Simulation summary

Crystal & Symmetry & System & Functional & Result \\
\hline
InNiF$_{6}$ & R-3, No. 148 & -1.5% uniaxial strain along [0001] & PBEsol+DMFT & largest long-lived d-shell local moment in the paramagnetic state 2.811 Bohr magnetons; largest instantaneous d-shell magnetic moment 2.841 Bohr magnetons \\
ScNbB$_{2}$ & Amm2, No. 38 & - & PBEsol+DMFT & largest long-lived d-shell local moment in the paramagnetic state 0.142 Bohr magnetons; largest instantaneous d-shell magnetic moment 1.707 Bohr magnetons; quasiparticle mass renormalisation 1.061 \\
SrNi2Al9 & P6/mmm & - & PBEsol+DMFT & largest long-lived d-shell local moment in the paramagnetic state 0.022 Bohr magnetons; largest instantaneous d-shell magnetic moment 0.942 Bohr magnetons; quasiparticle mass renormalisation 1.030 \\
YRu$_{2}$SiP & I4mm, No. 107 & - & PBEsol+DMFT & largest long-lived d-shell local moment in the paramagnetic state 0.038 Bohr magnetons; largest instantaneous d-shell magnetic moment 1.429 Bohr magnetons; quasiparticle mass renormalisation 1.065 \\
CrRh$_{2}$ & P6$_{3}$/mmc, No. 194 & -1% biaxial strain in the (11-20) plane & PBEsol+DMFT & largest long-lived d-shell local moment in the paramagnetic state 0.291 Bohr magnetons; largest instantaneous d-shell magnetic moment 2.080 Bohr magnetons; quasiparticle mass renormalisation 1.266 \\
TiCuGa$_{2}$ & C2/m, No. 12 & - & PBEsol+DMFT & largest long-lived d-shell local moment in the paramagnetic state 0.161 Bohr magnetons; largest instantaneous d-shell magnetic moment 1.654 Bohr magnetons; quasiparticle mass renormalisation 1.141 \\
Sr$_{2}$NbO$_{4}$ & I4/mmm, No. 139 & at 20 GPa & PBEsol+DMFT & largest long-lived d-shell local moment in the paramagnetic state 0.326 Bohr magnetons; largest instantaneous d-shell magnetic moment 1.484 Bohr magnetons; quasiparticle mass renormalisation 1.345 \\
VNi2 & I4/mmm & - & PBEsol+DMFT & largest long-lived d-shell local moment in the paramagnetic state 0.271 Bohr magnetons; largest instantaneous d-shell magnetic moment 1.892 Bohr magnetons; quasiparticle mass renormalisation 1.387 \\